According to DD-RSH-CAM, Ba incorporated on the B sublattice in h-BN (space group P6_3/mmc) (remark: this charge state isn't settled) has a d_min(Ba–N), q = -1 of 2.37 Å and an off-center distance of the Ba dopant, charge state -1 of 1.15 Å.